| Formula | Space group | Case | Theory | Remark | Result |
|---|---|---|---|---|---|
| γ-titanium aluminide | P4/mmm, #123 | Ta replacing Ti, 1 in 16 | r2SCAN+SOC | - | density of states within about 0.4 eV of the Fermi level 0.782 states/eV per atom |
| Sc3Pd2NiSn3 | P-62m, #189 | - | r2SCAN+SOC | - | density of states within about 0.4 eV of the Fermi level 0.348 states/eV per atom |
| Pt2Cu3Zn3 | Pmmm, #47 | neutral Zn vacancy defect (site 1 of 3), 32-atom cell | HSE | - | density of states within about 0.4 eV of the Fermi level 0.218 states/eV per atom |
| Ta2MoVS8 | Pmm2, #25 | Cl replacing S (next to 2 Ta and 1 V), 12.5% Cl | rVV10 | - | density of states within about 0.4 eV of the Fermi level 0.493 states/eV per atom; net spin moment of the cell 0.000 μB; largest spin moment on one atom 0.000 μB |
| Zr2NiAu3Al2 | P3m1, #156 | - | r2SCAN-L | - | density of states within about 0.4 eV of the Fermi level 0.495 states/eV per atom |
| Ni6In2SnSb | P-6m2, #187 | neutral Ni vacancy defect (next to 3 In, 5 Ni and 3 Sn), 30-atom cell | r²SCAN | - | density of states within about 0.4 eV of the Fermi level 0.603 states/eV per atom |
| fluorite-type PtIn2 | - | - | LAK | - | density of states within about 0.4 eV of the Fermi level 0.362 states/eV per atom |
| Sc3Zn2Ga | P4/mmm, #123 | neutral Sc vacancy defect (next to 4 Ga and 4 Zn), 24-atom cell | HSE | - | density of states within about 0.4 eV of the Fermi level 0.546 states/eV per atom |
| HfTa2TiSe8 | - | 2D slab | HSE | doubtful: the cell's symmetry or starting geometry may have kept it from a lower structure | density of states within about 0.4 eV of the Fermi level 0.309 states/eV per atom |
| Sc3ZrN4 | Cmmm, #65 | O replacing N (next to 4 Sc and 2 Zr), 1 in 16 | GGA-PBEsol | - | density of states within about 0.4 eV of the Fermi level 0.179 states/eV per atom |
| VCo2Ga3 | P4/mmm, #123 | neutral Co antisite on the vanadium site, 24-atom cell | r2SCAN+rVV10 | doubtful | density of states within about 0.4 eV of the Fermi level 0.529 states/eV per atom; spin polarisation near the Fermi level 10.70 %; net spin moment of the cell 7.033 μB; largest spin moment on one atom 1.640 μB |
| In2CuMnS4 | I-42m, #121 | Al replacing Mn, 1 in 4 | vdW-DF-cx | - | density of states within about 0.4 eV of the Fermi level 0.352 states/eV per atom; spin polarisation near the Fermi level -42.82 %; net spin moment of the cell 11.64 μB; largest spin moment on one atom 3.816 μB |
| Ta2RuCo5 | Cmmm, #65 | Ag replacing Ru, 1 in 4 | HSE | - | density of states within about 0.4 eV of the Fermi level 0.363 states/eV per atom |
| In4Ga2N3As3 | P3m1, #156 | - | r²SCAN | - | density of states within about 0.4 eV of the Fermi level 0.118 states/eV per atom |
| Hf2TiMo3N6 | P1, #1 | - | SOGGA11 | - | density of states within about 0.4 eV of the Fermi level 0.315 states/eV per atom |
| Ti3CuAl2 | P2/m, #10 | - | LDA | - | density of states within about 0.4 eV of the Fermi level 0.972 states/eV per atom |
| MoAl3Cu2 | Imm2, #44 | - | r²SCAN | - | density of states within about 0.4 eV of the Fermi level 0.324 states/eV per atom |
| Zr3Co2PtAl3 | P-62m, #189 | - | GGA-PBEsol | - | density of states within about 0.4 eV of the Fermi level 0.603 states/eV per atom |
| V15W | Cmmm, #65 | Ti replacing vanadium (site 4 of 7), 3.33% Ti | r2SCAN+D3(BJ)-ATM+SOC | - | density of states within about 0.4 eV of the Fermi level 1.528 states/eV per atom |
| Sc2Rh5CuB2 | P4/mbm, #127 | - | HISS | - | density of states within about 0.4 eV of the Fermi level 0.312 states/eV per atom |
| LaWN2 | C2/m | - | LAK | - | density of states within about 0.4 eV of the Fermi level 0.322 states/eV per atom |
| TaMo3SSe7 | P3m1, #156 | neutral S self-interstitial, 36-atom cell | r2SCAN+rVV10 | - | density of states within about 0.4 eV of the Fermi level 0.278 states/eV per atom |
| Zr3S4Te2 | P3m1, #156 | - | r2SCAN+D3(BJ) | - | density of states within about 0.4 eV of the Fermi level 0.242 states/eV per atom |
| Ti4Nb4Si5Ge3 | Pm, #6 | neutral Ge vacancy defect (site 2 of 3), 32-atom cell | GGA-PBEsol | - | density of states within about 0.4 eV of the Fermi level 0.645 states/eV per atom |
| Hf6TiC5N2 | Cm, #8 | neutral N vacancy defect (next to 3 Hf and 3 Ti), 42-atom cell | HSE | doubtful: the average over energy may be far from the value at the Fermi level itself, and can even change the other way | density of states within about 0.4 eV of the Fermi level 0.138 states/eV per atom |
| AgInSbS4 | Imma, #74 | - | r²SCAN | - | density of states within about 0.4 eV of the Fermi level 0.311 states/eV per atom |
| LaZnSi | P-6m2, #187 | - | r2SCAN+SOC | - | density of states within about 0.4 eV of the Fermi level 0.595 states/eV per atom |
| YbRh6P4 | P3 | - | HSE | - | density of states within about 0.4 eV of the Fermi level 0.370 states/eV per atom |
| AgCuSnTe3 | P21/m, #11 | neutral Te antisite on the Ag site, 24-atom cell | r²SCAN | doubtful: the cells may differ in a second way, such as a distortion that only some of them made, so their differences needn't come from the stated change | density of states within about 0.4 eV of the Fermi level 0.408 states/eV per atom |
| RhCo5Ni2 | Pmmn, #59 | - | vdW-DF2 | - | density of states within about 0.4 eV of the Fermi level 0.923 states/eV per atom; spin polarisation near the Fermi level -50.24 %; largest spin moment on one atom 1.720 μB |
| Y2Cu3GaGe4 | P-4m2, #115 | neutral Y antisite on the Ge site (site 2 of 3), 30-atom cell | HSE12s | - | density of states within about 0.4 eV of the Fermi level 0.284 states/eV per atom |
| ZrNbAlC | P-6m2 | neutral H interstitial, 32-atom cell | mBEEF | - | density of states within about 0.4 eV of the Fermi level 0.329 states/eV per atom |